First-principles data

formula; symmetry; system; method; remark; result
additional C atom in a-Ta₂N; -; in one cell, at the highest saddle of the easiest endless path, with nearby atoms Ta 2.01, Ta 2.02, Ta 2.21, Ta 2.25, Ta 2.51 Å away, without zero-point energy; PBEsol on rescaled r2SCAN geometries; "not checked against measurements; for H in metallic glasses such barriers are mostly above the measured ones; a learned potential made the glass"; "activation energy of permeation (per atom, from diamond) 0.95 eV; diffusion activation energy ED 2.55 eV"
SiI3N(CH3)2 adsorbed on Si-terminated C49-TiSi2(021) (axes a < c < b); -; -; r2SCAN+rVV10//rev-vdW-DF2; "the same calculation in rev-vdW-DF2 missed its lab check; some starts fell apart, so it may be short-lived"; "adsorption energy, with more negative values meaning stronger binding -0.78 eV; formation energy, gas references CH₄, NH₃, SiH₄, HI and H₂ -1.31 eV"
an extra Li atom in amorphous WO3; -; charge +1, mean over cells; RPA on r2SCAN's orbitals; "not checked against measurements; a learned potential made the glass; from 1 of 2 cells"; barrier change versus r2SCAN for 10 Å migration from the most stable site -0.04 eV
4H-silicon carbide; -; Cl_C-V_Si pair, 4H polytype, charge +1, spin 1, on the hexagonal site of Si and the quasi-cubic site of C, about Cs symmetry, nucleus: C with 3 Si at 1.83 to 1.84 Å, with the most spin, mean of 2 alike; r2SCAN on HSE06 geometries; in a test radical the isotropic part was over 25% off the all-electron value; "¹³C Fermi contact term a 76.1 MHz; dipolar ¹³C hyperfine coupling constant T (A∥ = a_iso + 2T) 25.4 MHz"
TiPt₈ intermetallic; I4/mmm; -; LAK; not checked against measurements; "specific Sharvin conductance, (001) plane 1.02 ×10¹⁵ S/m²; specific Sharvin conductance, (100) plane 0.951 ×10¹⁵ S/m²; specific Sharvin conductance, (110) plane 0.940 ×10¹⁵ S/m²; specific Sharvin conductance, (101) plane 1.02 ×10¹⁵ S/m²; specific Sharvin conductance, (111) plane 1.02 ×10¹⁵ S/m²; average Sharvin conductance per unit area over all plane orientations 0.986 ×10¹⁵ S/m²"
S vacancy in freestanding monolayer 1T-HfS₂; -; -; r2SCAN+rVV10; -; thermodynamically stable charge state with the Fermi level at mid-gap 2 e
bare monoclinic ZrO2(-111); -; "I atom (in H2ISi; bonded to Si, and to Zr of the surface) of reacted SiH2I2 (split into H2ISi (on O and Zr) and I (on Zr)), coverage 0.75 per nm²"; r2SCAN+rVV10; other products may be lower; "I–Si bond length 2.51 Å; I–Zr bond length to the surface 3.30 Å; vertical offset Δz from the highest non-H atom of the pre-adsorption surface 2.0 Å"
(0001) face of beta-Si₃N₄ bearing 6.0 NH₂ and 6.0 NH species per square nanometre; -; "C atom (in C3H7Cl2Si; bonded to 2 H and 2 C) of the adsorbed product of the step N-H* + Si(nPr)Cl3 → N-Si(nPr)Cl2* + HCl, coverage 0.67 × 10¹⁴ cm⁻²"; r2SCAN ΔSCF on r2SCAN+rVV10 geometries; "its lab check passed, but had no case like this; the product may have lower forms"; C 1s BE (vs. E_vac of the adsorbate-free surface, one-point calibration to experiment) 289.09 eV
MeSH adsorbed on bare anatase TiO2(101); -; not dissociated, surface concentration 0.86E14 cm-2; r2SCAN+rVV10; not checked against measurements; Ead (negative values indicate attraction to the surface) -0.96 eV
regular-density glassy SiO₂ (structure created by bond switching); -; reaction Si-O + HF → Si-F + H-O of one molecule with one Si-O bond, TS for attack on Si with 4 O ligands, at one bond of length 1.64 Å selected for a low transition state, leaving O attached to 2 Si at 129° relative to the bond; r2SCAN+rVV10; "the glass is a bond-switching model; the highest of 2 saddles"; "q_Bader(attacked Si) 3.27 e; net Bader charge on the departing O -1.57 e; net atomic charge of the molecule's F from Bader analysis -0.79 e; q_Bader(transferred H) 0.69 e"
bare Mo(110); -; "C atom (in C6H6N; bonded to N and 2 C, and to Mo of the surface) of the adsorbed product of the step aniline → NHPh* + H* (aniline dissociates at a bond to H), coverage 0.89 per nm²"; RPBE ΔSCF on r2SCAN+rVV10 geometries; "not checked against measurements; the product may have lower forms"; core-level C 1s binding-energy shift (relative to C bonded to N and 2 C in gaseous aniline, after adding the adsorbate-free surface's work function) -1.56 eV
the gas-phase dissociative electron attachment e⁻ + MoO2Cl2 → MoOCl2⁻ + O; -; -; CCSD(T)//ωB97X-D3(BJ); "not checked against measurements; some of this molecule's thresholds have a large triples correction"; reaction threshold energy from thermochemistry at 0 K 4.02 eV
[WO₂(C₂H₄NO₂)(OH)(H₂O)](aq); -; "distorted octahedral, singlet, ligand bound by 1 amine N and 1 carboxyl O; ligand, in any protonation state: glycinate"; ωB97M-V/SMD//B3LYP-D4 with no outer waters; -; "Wiberg bond index between W and the carboxyl O of the ligand 0.53; WBI(W–N_amine) 0.29; minimum W=O Wiberg bond order 1.64; W–O(oxo) Wiberg bond order (max.) 1.71; Wiberg bond index (WBI) between W and the hydroxo ligand 0.82; Wiberg bond index (WBI) of the W–water bond 0.20"
wurtzite AlN with 4.17% Sr and 4.17% Sn on the cation sublattice; -; fully relaxed Al₄₄Sr₂Sn₂N₄₈ supercell, one special quasi-random structure; r2SCAN; the same calculation in r2SCAN+rVV10 missed its lab check; "high-frequency dielectric constant perpendicular to the c axis 4.41; high-frequency relative permittivity ε∞ along c 4.58"
MeSO3H adsorbed on bare β-Mo2N(001); -; coverage 0.69 per nm², intact; r2SCAN+rVV10; "the surface is metastable, as it has a lower form; at best metastable, as a reacted form is lower in r2SCAN+rVV10"; "net charge of the adsorbed species by Bader partitioning -0.09 e; work function change upon adsorption -0.99 eV"
alpha-Al2O3; R-3c; Cr on Al's site, net spin 4 μB at charge -1 and 5 μB at charge -2; r2SCAN; "from an extrapolated curve; such values missed their lab check"; "Franck–Condon relaxation energy in charge state -2 after a vertical transition from charge state -1 1.65 eV; dimensionless Huang–Rhys coupling constant S for the defect relaxing in charge state -2 from its charge -1 geometry 46"
first intermediate in the aqueous cleavage of the Si-Si bond of Si(OH)3-SiH3 (a cluster model of silicon) by HF; -; "4 further explicit waters, etchant at 1 mol/L, associative path; at this point: adduct"; B3LYP-D4/C-PCM; -; "length of the Si–Si bond to the leaving group 2.355 Å; new Si–F bond length 1.771 Å; new bond–leaving group bond angle 87 degrees"
gaseous ReI2; -; name: rhenium diiodide; ωB97M-V//ωB97X-D3(BJ); -; "proportion of Re 5d character in the extra electron's orbital in the optimised anion structure 53 %; proportion of Re 6s character in the extra electron's orbital in the optimised anion structure 45 %; root-mean-square radius of the excess electron's orbital at the optimized anion geometry 1.7 Å"
β-Ga2O3 (C2/m) with F on 1.67% of the O sites (9.5×10²⁰ cm⁻³); -; periodic array of neutral dopants, site beside 3 Ga (1 of them tetrahedral), at the undoped r2SCAN lattice, site symmetry m; r2SCAN; "the same calculation in HSE06 missed its lab check; another form is close in energy, and other methods may prefer it"; relative shift in the optical (conductivity) effective mass caused by the spin–orbit interaction (undoped host, rigid-band model, matched electron concentration) 0.0 %
nickel disilicide (NiSi₂); Fm-3m; point defect V_Si; RPBE; "the same calculation in r2SCAN missed its lab check on diffusion in compounds; which defect holds an off-stoichiometry is unsure"; activation enthalpy of diffusion, ΔHf + ΔHm, at stoichiometry and 300 °C 1.89 eV
CoAl; Pm-3m; interstitial F, under 1 bar of F2, if no compound forms; RPBE on rescaled r2SCAN geometries; "not checked against measurements; run without spin, though r2SCAN would give the crystal moments"; "log10 of the equilibrium concentration of dissolved F in atoms per host atom at 100 °C -24.8; log10 of the equilibrium concentration of dissolved F in atoms per host atom at 400 °C -15.4; log10 of the equilibrium concentration of dissolved F in atoms per host atom at 800 °C -11.0"
substitutional Ta on Al sites at the θ-CuAl₂ (101)[010] symmetric tilt boundary; -; solute coverage 1.08 atoms/nm²; LAK + Landauer transport; "the same calculation in r2SCAN missed its lab check on pure metals' clean boundaries; a lower structure of the clean boundary exists; may not be converged"; "ΔRA relative to the clean boundary 0.163 fΩ m²; specific resistance 0.840 fΩ m²; electron reflection coefficient R (mean) 44.6 %; conductance per area from the Landauer formula 0.5306 ×10¹⁵ S/m²"
gas-phase dissociation Ir(thd) → Ir + thd; -; thd: 2,2,6,6-tetramethyl-3,5-heptanedionato; PBE0-D3(BJ)//ωB97X-D3(BJ); "not checked against measurements; includes a large, rough spin-orbit shift"; BDE at 0 K 3.25 eV
gaseous BMeF2; -; name: difluoro(methyl)borane; B2GP-PLYP-D3(BJ)//ωB97X-D3(BJ); -; vertical IE 13.15 eV